First-principles data

Ga2AlPAs2 in Imm2 / PBEsol+D3 / calculated band gap Eg 1.31 eV
rhombohedral BiSbTe3 in R3m, isolated sheet, 3L / r²SCAN / calculated band gap Eg 0.46 eV
rhombohedral ordered Ga0.4In0.6As(11-20) surface in R3m, 4.2 Å thick film / HSE06+D4 / calculated band gap Eg 2.20 eV
As2Se2S, isolated sheet / PBEsol / calculated band gap Eg 1.51 eV